Simulation summary

P substituting for Cu at the (211) twin boundary in θ-CuAl$_{2}$ (substitutional at a Cu site 2.8 Å from the GB plane, one solute per 0.74 nm²) was studied in r2SCAN (remark: not checked against measurements), where its segregation energy relative to a substitutional site in bulk CuAl$_{2}$ (negative = favorable segregation) equals 0.32 eV.